At the r²SCAN on HSE06 geometries level, a complex of a N vacancy and Y replacing Al in wurtzite AlN (charge -2, spin 1/2, about Cs symmetry, nucleus: Al with 3 N at 1.93 to 1.98 Å, 2.8 Å from the atom with the most spin) (remark: the isotropic part lacks core polarization) shows an isotropic ²⁷Al hyperfine coupling a of -73.8 MHz and an axial ²⁷Al hyperfine coupling b (A∥ = a + 2b) of -4.61 MHz.
According to r²SCAN on HSE06 geometries, a complex of Si replacing Al and C replacing O in alpha-Al₂O₃ (charge 0, spin 1/2, about C1 symmetry, nucleus: Al with 5 O at 1.87 to 2.05 Å and 1 C at 2.04 Å, 2.04 Å from the atom with the most spin) (remark: the isotropic part lacks core polarization) has an isotropic ²⁷Al hyperfine coupling a of 61.5 MHz and an axial ²⁷Al hyperfine coupling b (A∥ = a + 2b) of 7.02 MHz.
According to HSE, a complex of Nb replacing Hf and Al replacing Hf in m-HfO₂ (charge -1, spin 1/2, about C1 symmetry, nucleus: Al with 6 O at 1.85 to 2.11 Å, part of the defect, 3.77 Å from the atom with the most spin) (remark: the isotropic part lacks core polarization) has an isotropic ²⁷Al hyperfine coupling a of 2.92 MHz and an axial ²⁷Al hyperfine coupling b (A∥ = a + 2b) of 0.49 MHz.